First-principles data

DFT-PBEsol gives monoclinic In2TiBr2I4 (C2/m) an energy of formation of -0.89 eV/atom.
DFT-r2SCAN predicts that tetragonal intermetallic LaAg2AlPb (I4_1/amd) has a density of states within about 0.4 eV of the Fermi level of 0.373 states/eV per atom.
DFT-HSE06 predicts that tetragonal TiCoNi2Ge2 (titanium cobalt nickel germanide) (P4mm) has a net moment of 0.56 μB/atom.
DFT-PBEsol gives Ag2Cu3CoSn2 (Pm) (at 2 GPa) a calculated band gap of 0.00 eV.
DFT (LDA) gives tetragonal indium bismuthide (P4/mmm) (at 2 GPa) a calculated band gap of 0.00 eV.
DFT-r2SCAN predicts that monoclinic Al3GaBP5 (Cm) (+1% uniaxial strain along [001]) has a volume of 18.6 Å³/atom.
DFT-PBEsol gives orthorhombic IrAlO4 (iridium aluminum oxide) (Pmmm) (Pmmm order with 0% unlike pairs) a net moment of 0.04 μB/atom.
PET-OMat-S (machine-learned potential) predicts that Cu4MgHgSn2Se4Te4 (Amm2) (remark: without LO-TO splitting) has a top optical phonon of 259 cm-1.